Simulation summary

When Rh2PdCu9 (P4/mmm) is calculated with PBEsol, the electronic DOS in a window of about ±0.4 eV centered on the Fermi energy is 0.729 states/eV per atom.
When a slab model of the (100) surface of BaRuIrAs2 (thickness ~8 Å, Co replacing the outermost Ru atoms) is calculated with HSE06, the total magnetic moment per atom is 0.19 μ_B/atom.
When a (001)-oriented PtAu8 surface (I4/mmm) (8.1 Å thick) is calculated with r²SCAN, the calculated Eg is 0.00 eV.
When BaSi6 (Cmcm) is calculated with r²SCAN+SOC, the electronic DOS in a window of about ±0.4 eV centered on the Fermi energy is 0.307 states/eV per atom.